DFT results

compound  space group  case  functional  remark  result
AcHO  #216  temperature: 300, mass of: H, mass: 19.0  Boltzmann equation in r2SCAN, with H's mass set to 19  -  mean lattice thermal conductivity at 300 K by the Boltzmann equation in r2SCAN, with one element's mass changed 15.35 W/(m K); lattice thermal conductivity in its best direction at 300 K by the Boltzmann equation in r2SCAN, with one element's mass changed 15.35 W/(m K); lattice thermal conductivity in its worst direction at 300 K by the Boltzmann equation in r2SCAN, with one element's mass changed 15.35 W/(m K); ratio of the best direction's lattice thermal conductivity to the worst's at 300 K by the Boltzmann equation in r2SCAN, with one element's mass changed 1.00; mean lattice thermal conductivity with one isotope of each element at 300 K by the Boltzmann equation in r2SCAN, with one element's mass changed 15.36 W/(m K); mean width of the phonons, as a share of their frequency, at 300 K by the Boltzmann equation in r2SCAN, with one element's mass changed 2.14 %
bismuth iridium sulfide BiIrS  #198  temperature: 300, mass of: S, mass: 79.0  Boltzmann equation in r2SCAN+rVV10, with S's mass set to 79  -  mean lattice thermal conductivity at 300 K by the Boltzmann equation in r2SCAN, with one element's mass changed 11.24 W/(m K); lattice thermal conductivity in its best direction at 300 K by the Boltzmann equation in r2SCAN, with one element's mass changed 11.24 W/(m K); lattice thermal conductivity in its worst direction at 300 K by the Boltzmann equation in r2SCAN, with one element's mass changed 11.24 W/(m K); ratio of the best direction's lattice thermal conductivity to the worst's at 300 K by the Boltzmann equation in r2SCAN, with one element's mass changed 1.00; mean lattice thermal conductivity with one isotope of each element at 300 K by the Boltzmann equation in r2SCAN, with one element's mass changed 11.28 W/(m K); mean width of the phonons, as a share of their frequency, at 300 K by the Boltzmann equation in r2SCAN, with one element's mass changed 0.40 %
half-Heusler NiPbTi  #216  temperature: 300, mass of: Pb, mass: 118.7  Boltzmann equation in r2SCAN, with Pb's mass set to 118.7  -  mean lattice thermal conductivity at 300 K by the Boltzmann equation in r2SCAN, with one element's mass changed 13.11 W/(m K); lattice thermal conductivity in its best direction at 300 K by the Boltzmann equation in r2SCAN, with one element's mass changed 13.11 W/(m K); lattice thermal conductivity in its worst direction at 300 K by the Boltzmann equation in r2SCAN, with one element's mass changed 13.11 W/(m K); ratio of the best direction's lattice thermal conductivity to the worst's at 300 K by the Boltzmann equation in r2SCAN, with one element's mass changed 1.00; mean lattice thermal conductivity with one isotope of each element at 300 K by the Boltzmann equation in r2SCAN, with one element's mass changed 13.36 W/(m K); mean width of the phonons, as a share of their frequency, at 300 K by the Boltzmann equation in r2SCAN, with one element's mass changed 0.70 %
Al2As4SiZn  #121  temperature: 300, grain: 20, mass of: Zn, mass: 27.0  Boltzmann equation in r2SCAN, with Zn's mass set to 27  -  mean lattice thermal conductivity at 300 K by the Boltzmann equation in r2SCAN, with one element's mass changed 57.37 W/(m K); lattice thermal conductivity in its best direction at 300 K by the Boltzmann equation in r2SCAN, with one element's mass changed 58.56 W/(m K); lattice thermal conductivity in its worst direction at 300 K by the Boltzmann equation in r2SCAN, with one element's mass changed 56.77 W/(m K); ratio of the best direction's lattice thermal conductivity to the worst's at 300 K by the Boltzmann equation in r2SCAN, with one element's mass changed 1.03; mean lattice thermal conductivity with one isotope of each element at 300 K by the Boltzmann equation in r2SCAN, with one element's mass changed 57.83 W/(m K); mean width of the phonons, as a share of their frequency, at 300 K by the Boltzmann equation in r2SCAN, with one element's mass changed 0.40 %
AlAsO4  I41md  temperature: 300, grain: 20, mass of: Al, mass: 74.9  Boltzmann equation in r2SCAN, with Al's mass set to 74.9  -  mean lattice thermal conductivity at 300 K by the Boltzmann equation in r2SCAN, with one element's mass changed 29.85 W/(m K); lattice thermal conductivity in its best direction at 300 K by the Boltzmann equation in r2SCAN, with one element's mass changed 35.61 W/(m K); lattice thermal conductivity in its worst direction at 300 K by the Boltzmann equation in r2SCAN, with one element's mass changed 26.96 W/(m K); ratio of the best direction's lattice thermal conductivity to the worst's at 300 K by the Boltzmann equation in r2SCAN, with one element's mass changed 1.32; mean lattice thermal conductivity with one isotope of each element at 300 K by the Boltzmann equation in r2SCAN, with one element's mass changed 29.87 W/(m K); mean width of the phonons, as a share of their frequency, at 300 K by the Boltzmann equation in r2SCAN, with one element's mass changed 0.92 %
Cu2SiTe3  #36  temperature: 300, mass of: Cu, mass: 107.9  Boltzmann equation in r2SCAN+rVV10, with Cu's mass set to 107.9  -  mean lattice thermal conductivity at 300 K by the Boltzmann equation in r2SCAN, with one element's mass changed 5.02 W/(m K); lattice thermal conductivity in its best direction at 300 K by the Boltzmann equation in r2SCAN, with one element's mass changed 5.21 W/(m K); lattice thermal conductivity in its worst direction at 300 K by the Boltzmann equation in r2SCAN, with one element's mass changed 4.82 W/(m K); ratio of the best direction's lattice thermal conductivity to the worst's at 300 K by the Boltzmann equation in r2SCAN, with one element's mass changed 1.08; mean lattice thermal conductivity with one isotope of each element at 300 K by the Boltzmann equation in r2SCAN, with one element's mass changed 5.09 W/(m K); mean width of the phonons, as a share of their frequency, at 300 K by the Boltzmann equation in r2SCAN, with one element's mass changed 1.60 %
C7Si  #215  temperature: 300, grain: 20, mass of: Si, mass: 12.0  Boltzmann equation in r2SCAN, with Si's mass set to 12  -  mean lattice thermal conductivity at 300 K by the Boltzmann equation in r2SCAN, with one element's mass changed 315.17 W/(m K); lattice thermal conductivity in its best direction at 300 K by the Boltzmann equation in r2SCAN, with one element's mass changed 315.17 W/(m K); lattice thermal conductivity in its worst direction at 300 K by the Boltzmann equation in r2SCAN, with one element's mass changed 315.17 W/(m K); ratio of the best direction's lattice thermal conductivity to the worst's at 300 K by the Boltzmann equation in r2SCAN, with one element's mass changed 1.00; mean lattice thermal conductivity with one isotope of each element at 300 K by the Boltzmann equation in r2SCAN, with one element's mass changed 332.88 W/(m K); mean width of the phonons, as a share of their frequency, at 300 K by the Boltzmann equation in r2SCAN, with one element's mass changed 0.10 %
CuHfLiRh2Sn2Zr  #160  temperature: 300, mass of: Hf, mass: 91.2  Boltzmann equation in r2SCAN+rVV10, with Hf's mass set to 91.2  -  mean lattice thermal conductivity at 300 K by the Boltzmann equation in r2SCAN, with one element's mass changed 2.22 W/(m K); lattice thermal conductivity in its best direction at 300 K by the Boltzmann equation in r2SCAN, with one element's mass changed 2.35 W/(m K); lattice thermal conductivity in its worst direction at 300 K by the Boltzmann equation in r2SCAN, with one element's mass changed 2.15 W/(m K); ratio of the best direction's lattice thermal conductivity to the worst's at 300 K by the Boltzmann equation in r2SCAN, with one element's mass changed 1.09; mean lattice thermal conductivity with one isotope of each element at 300 K by the Boltzmann equation in r2SCAN, with one element's mass changed 2.23 W/(m K); mean width of the phonons, as a share of their frequency, at 300 K by the Boltzmann equation in r2SCAN, with one element's mass changed 2.88 %
CuAu-I ordered As2GaIn  -  temperature: 300, mass of: As, mass: 200.0  Boltzmann equation in r2SCAN+rVV10, with As's mass set to 200  -  mean lattice thermal conductivity at 300 K by the Boltzmann equation in r2SCAN, with one element's mass changed 20.85 W/(m K); lattice thermal conductivity in its best direction at 300 K by the Boltzmann equation in r2SCAN, with one element's mass changed 21.87 W/(m K); lattice thermal conductivity in its worst direction at 300 K by the Boltzmann equation in r2SCAN, with one element's mass changed 18.82 W/(m K); ratio of the best direction's lattice thermal conductivity to the worst's at 300 K by the Boltzmann equation in r2SCAN, with one element's mass changed 1.16; mean lattice thermal conductivity with one isotope of each element at 300 K by the Boltzmann equation in r2SCAN, with one element's mass changed 20.96 W/(m K); mean width of the phonons, as a share of their frequency, at 300 K by the Boltzmann equation in r2SCAN, with one element's mass changed 0.49 %
copper mercury indium sulfide CuHg2InS4  #121  temperature: 300, mass of: S, mass: 79.0  Boltzmann equation in r2SCAN, with S's mass set to 79  without scattering by electrons  mean lattice thermal conductivity at 300 K by the Boltzmann equation in r2SCAN, with one element's mass changed 1.36 W/(m K); lattice thermal conductivity in its best direction at 300 K by the Boltzmann equation in r2SCAN, with one element's mass changed 1.57 W/(m K); lattice thermal conductivity in its worst direction at 300 K by the Boltzmann equation in r2SCAN, with one element's mass changed 0.94 W/(m K); ratio of the best direction's lattice thermal conductivity to the worst's at 300 K by the Boltzmann equation in r2SCAN, with one element's mass changed 1.67; mean lattice thermal conductivity with one isotope of each element at 300 K by the Boltzmann equation in r2SCAN, with one element's mass changed 1.36 W/(m K); lattice thermal conductivity along a at 300 K by the Boltzmann equation in r2SCAN, with one element's mass changed 1.57 W/(m K)
Rb2Hg2Cd4Te7  P42nm  temperature: 300, mass of: Rb, mass: 132.9  Boltzmann equation in r2SCAN, with Rb's mass set to 132.9  -  mean lattice thermal conductivity at 300 K by the Boltzmann equation in r2SCAN, with one element's mass changed 0.29 W/(m K); lattice thermal conductivity in its best direction at 300 K by the Boltzmann equation in r2SCAN, with one element's mass changed 0.42 W/(m K); lattice thermal conductivity in its worst direction at 300 K by the Boltzmann equation in r2SCAN, with one element's mass changed 0.22 W/(m K); ratio of the best direction's lattice thermal conductivity to the worst's at 300 K by the Boltzmann equation in r2SCAN, with one element's mass changed 1.90; mean lattice thermal conductivity with one isotope of each element at 300 K by the Boltzmann equation in r2SCAN, with one element's mass changed 0.29 W/(m K); mean width of the phonons, as a share of their frequency, at 300 K by the Boltzmann equation in r2SCAN, with one element's mass changed 7.31 %
rubidium hydride RbH  #194  temperature: 300, mass of: H, mass: 4.0  Boltzmann equation in r2SCAN, with H's mass set to 4  -  mean lattice thermal conductivity at 300 K by the Boltzmann equation in r2SCAN, with one element's mass changed 2.55 W/(m K); lattice thermal conductivity in its best direction at 300 K by the Boltzmann equation in r2SCAN, with one element's mass changed 2.71 W/(m K); lattice thermal conductivity in its worst direction at 300 K by the Boltzmann equation in r2SCAN, with one element's mass changed 2.47 W/(m K); ratio of the best direction's lattice thermal conductivity to the worst's at 300 K by the Boltzmann equation in r2SCAN, with one element's mass changed 1.10; mean lattice thermal conductivity with one isotope of each element at 300 K by the Boltzmann equation in r2SCAN, with one element's mass changed 2.58 W/(m K); mean width of the phonons, as a share of their frequency, at 300 K by the Boltzmann equation in r2SCAN, with one element's mass changed 7.71 %
Cu2ZnSiTeS3  Cm  temperature: 300, mass of: S, mass: 127.6  Boltzmann equation in r2SCAN, with S's mass set to 127.6  -  mean lattice thermal conductivity at 300 K by the Boltzmann equation in r2SCAN, with one element's mass changed 4.98 W/(m K); lattice thermal conductivity in its best direction at 300 K by the Boltzmann equation in r2SCAN, with one element's mass changed 5.84 W/(m K); lattice thermal conductivity in its worst direction at 300 K by the Boltzmann equation in r2SCAN, with one element's mass changed 4.52 W/(m K); ratio of the best direction's lattice thermal conductivity to the worst's at 300 K by the Boltzmann equation in r2SCAN, with one element's mass changed 1.29; mean lattice thermal conductivity with one isotope of each element at 300 K by the Boltzmann equation in r2SCAN, with one element's mass changed 5.11 W/(m K); mean width of the phonons, as a share of their frequency, at 300 K by the Boltzmann equation in r2SCAN, with one element's mass changed 1.65 %
ruthenium titanium germanide Ru2TiGe  #225  temperature: 300, mass of: Ge, mass: 28.0  Boltzmann equation in r2SCAN+rVV10, with Ge's mass set to 28  without scattering by electrons  mean lattice thermal conductivity at 300 K by the Boltzmann equation in r2SCAN, with one element's mass changed 27.30 W/(m K); lattice thermal conductivity in its best direction at 300 K by the Boltzmann equation in r2SCAN, with one element's mass changed 27.30 W/(m K); lattice thermal conductivity in its worst direction at 300 K by the Boltzmann equation in r2SCAN, with one element's mass changed 27.30 W/(m K); ratio of the best direction's lattice thermal conductivity to the worst's at 300 K by the Boltzmann equation in r2SCAN, with one element's mass changed 1.00; mean lattice thermal conductivity with one isotope of each element at 300 K by the Boltzmann equation in r2SCAN, with one element's mass changed 32.44 W/(m K); lattice thermal conductivity along a at 300 K by the Boltzmann equation in r2SCAN, with one element's mass changed 27.30 W/(m K)
Ge2O6Sn  #162  temperature: 300, mass of: Sn, mass: 72.6  Boltzmann equation in r2SCAN, with Sn's mass set to 72.6  -  mean lattice thermal conductivity at 300 K by the Boltzmann equation in r2SCAN, with one element's mass changed 29.93 W/(m K); lattice thermal conductivity in its best direction at 300 K by the Boltzmann equation in r2SCAN, with one element's mass changed 30.88 W/(m K); lattice thermal conductivity in its worst direction at 300 K by the Boltzmann equation in r2SCAN, with one element's mass changed 28.02 W/(m K); ratio of the best direction's lattice thermal conductivity to the worst's at 300 K by the Boltzmann equation in r2SCAN, with one element's mass changed 1.10; mean lattice thermal conductivity with one isotope of each element at 300 K by the Boltzmann equation in r2SCAN, with one element's mass changed 31.00 W/(m K); mean width of the phonons, as a share of their frequency, at 300 K by the Boltzmann equation in r2SCAN, with one element's mass changed 0.82 %
copper gold oxide CuAu3O6  #1  temperature: 300, mass of: Au, mass: 63.5  Boltzmann equation in r2SCAN, with Au's mass set to 63.5  -  mean lattice thermal conductivity at 300 K by the Boltzmann equation in r2SCAN, with one element's mass changed 31.99 W/(m K); lattice thermal conductivity in its best direction at 300 K by the Boltzmann equation in r2SCAN, with one element's mass changed 42.50 W/(m K); lattice thermal conductivity in its worst direction at 300 K by the Boltzmann equation in r2SCAN, with one element's mass changed 17.36 W/(m K); ratio of the best direction's lattice thermal conductivity to the worst's at 300 K by the Boltzmann equation in r2SCAN, with one element's mass changed 2.45; mean lattice thermal conductivity with one isotope of each element at 300 K by the Boltzmann equation in r2SCAN, with one element's mass changed 32.27 W/(m K); mean width of the phonons, as a share of their frequency, at 300 K by the Boltzmann equation in r2SCAN, with one element's mass changed 0.52 %
Cs3VTe3S  Pnma  temperature: 300, mass of: S, mass: 79.0  Boltzmann equation in r2SCAN+rVV10, with S's mass set to 79  -  mean lattice thermal conductivity at 300 K by the Boltzmann equation in r2SCAN, with one element's mass changed 0.19 W/(m K); lattice thermal conductivity in its best direction at 300 K by the Boltzmann equation in r2SCAN, with one element's mass changed 0.20 W/(m K); lattice thermal conductivity in its worst direction at 300 K by the Boltzmann equation in r2SCAN, with one element's mass changed 0.19 W/(m K); ratio of the best direction's lattice thermal conductivity to the worst's at 300 K by the Boltzmann equation in r2SCAN, with one element's mass changed 1.08; mean lattice thermal conductivity with one isotope of each element at 300 K by the Boltzmann equation in r2SCAN, with one element's mass changed 0.19 W/(m K); mean width of the phonons, as a share of their frequency, at 300 K by the Boltzmann equation in r2SCAN, with one element's mass changed 6.90 %
B12CaN8O8Sr  #5  temperature: 300, mass of: Sr, mass: 152.0  Boltzmann equation in r2SCAN, with Sr's mass set to 152  -  mean lattice thermal conductivity at 300 K by the Boltzmann equation in r2SCAN, with one element's mass changed 7.93 W/(m K); lattice thermal conductivity in its best direction at 300 K by the Boltzmann equation in r2SCAN, with one element's mass changed 17.02 W/(m K); lattice thermal conductivity in its worst direction at 300 K by the Boltzmann equation in r2SCAN, with one element's mass changed 2.13 W/(m K); ratio of the best direction's lattice thermal conductivity to the worst's at 300 K by the Boltzmann equation in r2SCAN, with one element's mass changed 8.01; mean lattice thermal conductivity with one isotope of each element at 300 K by the Boltzmann equation in r2SCAN, with one element's mass changed 10.18 W/(m K); mean width of the phonons, as a share of their frequency, at 300 K by the Boltzmann equation in r2SCAN, with one element's mass changed 1.73 %